Computed values

MACE-MPA-0 (machine-learned potential) predicts that Pd2CuZn [Cmmm] has a highest zone-centre vibration of the computed cell of 204.8 cm⁻¹. vdW-DF2 gives Ag2NaLiZn2Se4 [C222, no. 21] a calculated smallest direct gap of 0.634 eV. HSE06 gives InAgZn [P-6m2, no. 187] (remark: without LO-TO splitting) a highest zone-center phonon frequency of 161 cm-1. r2SCAN+rVV10 predicts that NbF4 (niobium(IV) fluoride) [I4/mmm, no. 139] has a lowest optical phonon at the zone centre (negative if imaginary) of 80.61 cm⁻¹. HSE06 predicts that Cu2CdHfSe2Te2 [Fmm2, no. 42] has a calculated smallest direct gap of 1.693 eV. r2SCAN predicts that Ta4Au [Fmmm, no. 69] has a density of states within about 0.2 eV of the Fermi level of 0.892 states/eV per atom. vdW-DF3-opt1 gives η-Hf3N2 [R-3m, no. 166] a density of states within about 0.2 eV of the Fermi level of 0.336 states/eV per atom. r2SCAN predicts that SiGe7 [P-4m2] (-1% uniaxial strain along [110]) has a volume of 22 Å³/atom. EAM (force field) predicts that Pd8NiPt [Cmmm, no. 65] has a shear modulus (Hill average) of 55.61 GPa, a Young's modulus (Hill average) of 152.3 GPa, a highest zone-centre vibration of the computed cell of 219.2 cm⁻¹, an energy of mixing from Pd4Ni and Pd4Pt in the I4/mmm structure of -4.869 meV/atom, a Poisson's ratio (Hill average) of 0.369 and a longitudinal speed of sound in a polycrystal of 4.578 km/s. HISS+SOC predicts that KScIn2Br6 [R3, no. 146] has a calculated band gap of 4.0 eV. r2SCAN predicts that RbLi2InBr5Cl [P1] (at 2 GPa) has a lowest optical phonon at the zone centre (negative if imaginary) of 45.02 cm⁻¹, a mean electronic relative permittivity of 2.993 and a long-wavelength refractive index (mean over directions) of 1.730. MACE-MPA-0 (machine-learned potential) gives BaBeSnO4 [Cm, no. 8] a volume of 17 Å³/atom. r2SCAN predicts that Sr2AgAl [P4/mmm, no. 123] (remark: doubtful) has a density of states within about 0.2 eV of the Fermi level of 0.716 states/eV per atom. PBEsol predicts that In3Ga2Al2Sb7 [I-4m2, no. 119] has a formation energy of -0.1 eV/atom. PBEsol predicts that Ba3MgC4N8 [R-3m, no. 166] has a mean electron effective mass of 0.58 m_e. r2SCAN gives Mn2OSe [Fdd2, no. 43] a net magnetic moment of 0.0 μB/atom.